{"compound": "tetragonal beryllium telluride (BeTe)", "space_group": "P4_2/mnm", "system": "-1% strain applied along the [110] axis", "method": "r2SCAN+D4", "static permittivity": 7.9}
{"compound": "cubic In2CaSe4", "space_group": "Fd-3m", "method": "r²SCAN", "calculated band gap [eV]": 1.46}
{"compound": "monoclinic ZnV", "space_group": "P2_1/m", "method": "HSE06", "remark": "doubtful", "mean Fermi velocity [10⁵ m/s]": 3.300}
{"compound": "antiperovskite tetracobalt nitride", "system": "+1.6% (001) biaxial strain", "method": "r²SCAN", "density [g/cm³]": 7.981, "mean distance to the nearest neighbour [Å]": 2.012, "shortest distance from Co to its first shell of neighbours [Å]": 1.834, "longest distance from Co to its first shell of neighbours [Å]": 2.661, "strain normal to the (001) plane [%]": -0.956}